First-principles data

triclinic Ti₂PdS₆ (space group P-1), isolated sheet, 3L by r²SCAN+D3(BJ) => cleavage energy 0.46 J/m²
triclinic In₂Al₄PSb₅ (space group P1), neutral In-on-Al antisite (site 4 of 4), 24-atom cell, μ_i = μ_i(pure element) by DFT (PBEsol) => formation energy 0.27 eV
triclinic Ga₇PAs₅Sb (space group P1) by AM05 => calculated widest gap near the Fermi level 0.439 eV, calculated gap between filled and empty levels 0.439 eV
tetragonal Ta₃As(100) surface (space group I-4), film 12.9 angstroms in thickness by DFT (PBEsol) => surface energy 2.54 J/m²
Rb2ZrCl4Br2 (space group C2/m), (010) surface, 3.6 Å film by PET-OMAD-S+D3(BJ) (machine-learned potential) (remark: doubtful) => surface energy 0.22 J/m²
tetragonal Fe₂CoPt₂Ni(110) surface (space group P4mm), film 3.7 angstroms in thickness by mTASK => work function 4.42 eV
tetragonal BaAl₂S₄(100) surface (space group P4/nbm), film 11.5 angstroms in thickness by HSE06 hybrid DFT => electron affinity 2.39 eV
tetragonal MoMnCo₂ (space group P4/mmm), neutral interstitial H, 32-atom supercell by r2SCAN meta-GGA (remark: doubtful) => density of states within about 0.4 eV of the Fermi level 0.675 states/eV per atom, spin polarisation near the Fermi level 4.99 %, net spin moment of the cell 1.075 μB, largest spin moment on one atom 3.239 μB
Y2SnTe4 (space group P-1), Bi substituting for Sn, 1 in 5 by DFT (PBEsol) (remark: doubtful) => substitution energy 0.51 eV
monoclinic Sb₄O₅Br₂ (space group P2₁/c), neutral Br monovacancy, 44-atom supercell by DFT-LDA => net spin moment of the cell 1 μB, largest spin moment on one atom 0.639 μB
orthorhombic RuCo₄Ni₃ (space group Pmm2) by PET-OMat-S (machine-learned potential) (remark: without LO-TO splitting) => highest zone-center phonon frequency 264 cm⁻¹
trigonal IrSn (space group P-3m1), Pt dopant on an Ir site, sublattice concentration 1/18 by r2SCAN meta-GGA => density of states within about 0.4 eV of the Fermi level 0.388 states/eV per atom